First-principles data

Compound; Symmetry; Case; Theory; off-diagonal share of the phonon thermal conductivity at room temperature from r2SCAN Boltzmann transport with one atomic species assigned a different mass [%]; Four-phonon scattering fraction for heat-carrying modes at room temperature from the Boltzmann transport equation with r2SCAN and an altered atomic mass for one element [%]; κ-weighted median phonon MFP at room temperature with mass substitution on one element (Boltzmann transport, r2SCAN meta-GGA) [nm]; κ_ph,a (300 K, r2SCAN BTE, modified mass for one atomic species) [W/m-K]; κ_l,b (300 K, BTE, r2SCAN, mass substitution on one element) [W/m-K]; Phonon thermal conductivity in the c direction at room temperature from the BTE with r2SCAN force constants and one element assigned a different mass [W/m-K]
LiZrPdIn; F-43m; temperature: 300, mass of: Zr, mass: 178.5; Boltzmann equation in r²SCAN, with Zr's mass set to 178.5; 1.82; 13.2; 31.7; 10.89; 10.89; 10.89
CsRb4GeAs3; Pnma, #62; temperature: 300, mass of: As, mass: 209.0; Boltzmann equation in r²SCAN, with As's mass set to 209; 31.92; 12.7; 10.2; 0.21; 0.38; 0.28
AlTaO4; I41md, #109; temperature: 300, mass of: Al, mass: 10.8; Boltzmann equation in r²SCAN, with Al's mass set to 10.8; 4.00; 5.0; 42.2; 12.97; 12.97; 11.93
CaPb2SnTe4; R-3m, #166; temperature: 300, mass of: Ca, mass: 72.6; Boltzmann equation in r²SCAN, with Ca's mass set to 72.6; 37.72; 19.2; 4.8; 0.75; 0.75; 0.65
GaGe2As; R3m, #160; temperature: 300, mass of: Ga, mass: 27.0; Boltzmann equation in r²SCAN+rVV10, with Ga's mass set to 27; 0.55; 10.9; 211.8; 46.16; 46.16; 30.02
Mg6As3P; P-3m1, #164; temperature: 300, mass of: P, mass: 75.0; Boltzmann equation in r²SCAN+rVV10, with P's mass set to 75; 29.09; 16.7; 10.0; 1.19; 1.19; 1.39
HgZn3Se4; P-43m, #215; temperature: 300, grain: 50, mass of: Hg, mass: 65.4; Boltzmann equation in r²SCAN+rVV10, with Hg's mass set to 65.4; 3.90; 27.9; 36.7; 4.59; 4.59; 4.59
CaZnGaSi5As2; P-3m1, #164; temperature: 300, mass of: Ca, mass: 173.1; Boltzmann equation in r²SCAN, with Ca's mass set to 173.1; 2.15; 11.5; 29.3; 15.13; 15.13; 2.16
Zn2GeSiN4; P21, #4; temperature: 300, grain: 20, mass of: Si, mass: 72.6; Boltzmann equation in r²SCAN, with Si's mass set to 72.6; 0.36; 3.3; 442.6; 53.92; 61.66; 54.24
BeSnP2; P-4m2, #115; temperature: 300, grain: 20, mass of: Be, mass: 65.4; Boltzmann equation in r²SCAN, with Be's mass set to 65.4; 0.15; 8.4; 238.1; 43.26; 43.26; 34.23
ZnSi5As2; P-4m2, #115; temperature: 300, mass of: Si, mass: 72.6; Boltzmann equation in r²SCAN, with Si's mass set to 72.6; 0.30; 7.9; 177.0; 35.02; 35.02; 22.59
CuAu-type InGaAs2; -; temperature: 300, mass of: Ga, mass: 114.8; Boltzmann equation in r²SCAN+rVV10, with Ga's mass set to 114.8; 0.00; 16.0; 388.9; 25.77; 25.77; 24.27